{"compound": "GaNZr₃", "space_group": "Cmcm, No. 63", "method": "r2SCAN-L", "density of states within about 0.4 eV of the Fermi level [states/eV per atom]": 0.587}